Calculated properties

formula & case & method & remark & harmonic wavenumber [cm-1] \\
\hline
SiO2(101) (α-cristobalite, 4.9 single silanols/nm²) & band of the symmetric In-O stretch of OH bonded to In (mixed with the bend of OH bonded to In and Si; one mode per cell) at the reacting site before the step In-O-H* + HfCl4 → In-O-HfCl3* + HCl (earlier: InMe3 binds at O-H and loses Me as CH4, then H2O replaces the grafted group's Me with OH, releasing CH4 (twice)), 1.6 nm² per periodic cell & r²SCAN+rVV10 & such values missed their lab check in r2SCAN+rVV10; less sure, as it couples to atoms that were held & 535 \\